Computed values

Compound, Space group, Case, Method, Remark, Result
interstitial Ta in amorphous SiO2, -, "q = 0, ensemble mean over amorphous models, lowest-energy site in each", HSE06 on r2SCAN geometries, not checked against measurements; a learned potential made the glass, E_sol (ref. free Ta atom) -3.91 eV
quartz (silica), P3221, "K interstitial defect, charge 0, spin 1/2, about C1 symmetry, nucleus: O with 2 Si at 1.60 to 1.62 Å, 3.32 Å from the atom with the most spin", r2SCAN on HSE06 geometries, this charge is never the stable one; in a test radical the isotropic part was over 25% off the all-electron value, "isotropic ¹⁷O hyperfine constant A_iso -8.70 MHz; axial component of the ¹⁷O hyperfine tensor, (A∥ − A_iso)/2 -0.84 MHz"
zero-bias MIM junction of FE Hf0.5Zr0.5O2(001) (Pca2_1) with W(110) on both sides, -, "8 cation layers thick, ordered alloy under -2% biaxial strain, bcc W strained to match the film, abrupt interfaces, single domain, polarization relative to cubic fluorite", LDA on r2SCAN+rVV10 geometries, not checked against measurements, internal electric field along the film normal (positive along the polarization) 2.0 MV/cm
reaction Ru(cymene)(chd)* → Ru(cyclo[C(CH(CH2)(CH3))CHCHC(CH3)CHCH])(chd)* + H* on Ru(10-15) precovered with 5.9 O per nm², -, "1.69 nm² cell, chd: 1,3-cyclohexadiene, cymene: p-cymene", rev-vdW-DF2, "this method missed its lab check on clean surfaces' barriers; the layer rearranges into a higher form than its reference, and a lower one may exist; the search may have missed a lower arrangement of the layer", apparent activation energy relative to the gas-phase reactant -2.65 eV